Simulation summary

SiF₃-OAs(OH)₂ + OH⁻ reaction in water (Si–O cleavage, cluster model of arsenic-doped oxide), 3 extra explicit H2O, [etchant] = 1 M, second alternative to the lowest path found, associative by r²SCAN-D4/SMD//B3LYP-D4 (remark: this method missed its lab check) => Gibbs energy barrier at 25 °C (largest rise from the reactants or any minimum reached first) 53.4 kJ/mol
silicon nitride wet-etch step in which water, aided by H₃PO₄, cleaves the Si-N bond of the model cluster Si(NHSiH₃)₃-NH₂ in aqueous solution, 3 additional explicit water molecules, 1 M etchant, associative pathway, not the lowest path found by PBE0-D3(BJ)/SMD//B3LYP-D4 (remark: this method missed its lab check; ωB97M-V's Si-N barriers are far below those from measured etch rates) => Gibbs energy barrier at 25 °C (largest rise from the reactants or any minimum reached first) 62.7 kJ/mol
Si–Ge bond cleavage in SiH₂(OH)-GeH₃ (a cluster model of SiGe) by OH⁻ in aqueous solution, 3 additional explicit H₂O, etchant at 1 mol L⁻¹, associative reaction path by LC-ωPBE-D3(BJ)/SMD//B3LYP-D4 (remark: this method missed its lab check; ωB97M-V's barriers for Ge and SiGe are far above those from measured etch rates) => Gibbs energy barrier at 25 °C (largest rise from the reactants or any minimum reached first) 62.3 kJ/mol, log10 of the Eyring rate per bond in s⁻¹ (25 °C, 1 mol/L of etchant) 1.9
cleavage of the Si-N bond in Si(NH₂)₃-N(SiH₃)₂ (a Si3N4 model cluster) by aqueous F⁻, 3 additional explicit H₂O, etchant at 1 mol L⁻¹, associative reaction path by LC-ωPBE-D3(BJ)/SMD//B3LYP-D4 (remark: this method missed its lab check; ωB97M-V's Si-N barriers are far below those from measured etch rates) => Gibbs energy barrier at 25 °C (largest rise from the reactants or any minimum reached first) 98.9 kJ/mol, log10 of the Eyring rate per bond in s⁻¹ (25 °C, 1 mol/L of etchant) -4.5